First-principles data

We ran HSE06@PBE on a (001)-oriented film of calcium molybdate (thickness ~8 Å, Se replacing the outermost O atoms) and found that its calculated lowest direct bandgap is 2.079 eV.

We ran DFT-r2SCAN on the (110) surface of beta-Zn2V2O7 (C2/m) (15.1 Å film) and found that its calculated lowest direct bandgap is 2.646 eV.

We ran DFT-PBEsol on ordered MgGe₀.₅Si₀.₅N₂ (No. 7) and found that its total (electronic + ionic) dielectric constant is 9.

We ran DFT-PBEsol on AlVC₂ (No. 186) and found that its elastic stiffness constant C13 is 115.4 GPa, its elastic stiffness constant C33 is 178.2 GPa and its elastic stiffness constant C44 is 65.84 GPa.

When Bi₃SbTe₆ (No. 8) is calculated with r2SCAN+D3(BJ), the average electron effective mass is 0.12 m0.

When Si substituting for Ga (site 3 of 4) in Ga4AsSb3 (R3m) (6.25% Si) is calculated with DFT-PBE, the near-Fermi-level density of states (DOS, window half-width ≈ 0.4 eV) is 0.105 states/eV per atom.

When a (110) slab of calcium hydride fluoride (No. 216) (t_film = 7.6 Å) is calculated with DFT-PBEsol, the E_vac − E_VBM is 4.9 eV.

When a (112̄0) slab of BeGeAs₂ (No. 160) (t_film = 7.6 Å) is calculated with PBE+rVV10L, the electron affinity is 4.7 eV.